r2SCAN run on La2MgNi9 (R3m) finished: formation energy = -0.2 eV per atom
r2SCAN+U run on Sr2FeWO6 (P21/c) finished: density = 6.69 g/cm³, energy above competing phases = -20 meV/atom
r2SCAN run on Fe5Ge (P-3m1), (0001) surface finished: surface energy = 1.9 J/m²
r2SCAN+rVV10 run on Ba16ZrSn7S32 (P1) finished: volume = 29 Å³ per atom
the study of a defect (r2SCAN, against HSE06's band edges) run on Pb3TiO5 (P21), Cr(Ti) defect finished: defect's formation energy in mid-gap, under the growth that favours it = 0.17 eV
r2SCAN run on CoP3 (Im-3), interstitial B finished: volume that one added B atom takes up = 3.1 Å³, change of the cell's net moment with one B atom added = 0.00 μB
G0W0 from r2SCAN run on LiNbF6 (lithium hexafluoroniobate) (R-3) finished: calculated band gap by G0W0 = 9.82 eV
r2SCAN run on Mg31RuC48 (Cm) finished: formation energy = 0.1 eV per atom
HSE06, as a correction to r2SCAN+rVV10 run on Sr3MoO6 (R-3), (21-34) surface (remark: about 0.5 eV less on a face of like energy) finished: ionisation energy by HSE06 = 5.73 eV, electron affinity by HSE06 = 1.79 eV
HSE06 run on BiInO4 (Cmmm) finished: calculated band gap = 0.8 eV
r2SCAN run on CsCl-type RhBe finished: shear modulus = 113 GPa, Young's modulus = 291 GPa
HSE06 run on La2MgGeO6 (P21/c) finished: volume = 12 Å³ per atom
the study of adsorption in HSE06 (starting from r2SCAN+rVV10's structures) run on SiTeS (P21/c), (100) surface, slab: large finished: adsorption energy of CO by HSE06 = 0.01 eV
LDA run on Nb5Ge (Cmmm), (110) surface finished: work function = 4.5 eV
r2SCAN run on InGa2AlO6(011) (Pna21) finished: surface energy = 1.2 J/m²
r2SCAN run on FeCuGa (P4/nmm), (001) surface finished: surface energy = 1.5 J/m²
HSE06 run on Pb6GeO8 (P63mc) finished: calculated band gap = 3.4 eV
r2SCAN run on double perovskite Ba2InSbO6 finished: volume = 14 Å³ per atom
r2SCAN run on GaSiO3 (C2/c) finished: density = 4.33 g/cm³, cohesive energy = 5.53 eV/atom
PBEsol run on Hf2Ag (I4/mmm) finished: bulk modulus = 125 GPa
r2SCAN run on V4AlC3 MAX phase (P63/mmc), (10-11) surface finished: surface energy = 2.4 J/m²
r2SCAN run on Ba2PBr (R-3m) finished: magnetic moment = 0.0 μB per atom
r2SCAN+rVV10 run on La3RhSb (Pnma), neutral V(Sb) defect, Sb-rich regime finished: formation energy = 4.1 eV
r2SCAN+rVV10 run on Co2Ta4Se13 (C2/m) finished: magnetic moment = 0.0 μB per atom